LaSb5O12(10-14) surface in R-3m, top layer a half layer of Sb, then SbO, from the bulk band edges by DFT-r2SCAN => E_vac − E_CBM 3.0 eV
Cd2SnGeP4 in I-4, neutral Cd vacancy, site 2a at 0 0 0, Cd-rich by DFT-r2SCAN => E_form 2.9 eV
antiperovskite Cr3AsN by DFT-r2SCAN => formation energy -0.4 eV/atom
hafnium zirconium oxide HfZrO4 in Pc, Mg–Ga complex (Mg_Hf–Ga_Hf), an ordered alloy by DFT-HSE06 (remark: the host may rearrange around Ga_Hf–Mg_Hf(0); the host may rearrange around Mg_Hf(0)) => binding energy E_b (neutral pair from neutral constituents, energy released on pairing) 1.07 eV
Li2SnTeO6(010) surface in Pnn2, top layer O, then 2 O by DFT-r2SCAN => out-of-plane displacement of outer oxygen atoms (positive away from the slab centre) -0.53 Å
Hf0.371Zr0.629S2 in P-3m1, random solid solution by DFT-HSE06 => calculated band-gap energy (incl. SOC) 1.72 eV, smallest direct gap among the calculated k-points 2.59 eV, calculated bandgap bowing coefficient b 0.10 eV
Cu2ZnSiSe2S2(113) surface in Fmm2, top layer Cu, then S, from the bulk band edges by DFT-HSE06 => E_vac − E_CBM 3.8 eV
2H-WTe2 in P63/mmc, Tm on W's site by r²SCAN+rVV10 with HSE06 band edges (remark: further charges may be stable) => photoluminescence linewidth at 300 K for recombination of a conduction-band electron with the defect in charge state 0 0.17 eV
monoclinic HfO2 in P2_1/c, F–Al complex (F_O–Al_Hf) by DFT-HSE06 (remark: the host may rearrange around Al_Hf–F_O(+2); the host may rearrange around Al_Hf(+1)) => binding energy E_b (Fermi level at the host's own trapped hole's level, energy released on pairing) -0.03 eV
NaCa2Si3O8(OH) in P-1, Al on Si's site, site 2i at 0.15 0.55 0.78, in the growth that favours it most by r²SCAN with HSE06 band edges => formation energy at the VBM for charge state +2 2.75 eV, formation energy at the VBM for charge state +1 2.17 eV, formation energy at the VBM for charge state 0 2.16 eV, formation energy at the VBM for charge state -1 3.25 eV
nickel aluminum chromium sulfide NiAlCr4S8 in F-43m, (110) surface, top layer S (out of CrS2), then CrS (out of CrS2), NiAlCr2S4 and CrS2 by DFT-r2SCAN => onset of empty surface states below the bulk CB edge 0.23 eV, isotropic surface stress f (tensile positive) -0.1 N/m
Ba2(BO3)Br in P-3m1, K on Ba's site, site 2d at 1/3 2/3 0.7 by r²SCAN with HSE06 band edges (remark: further charges may be stable) => photoluminescence linewidth at 300 K for recombination of a conduction-band electron with the defect in charge state 0 0.71 eV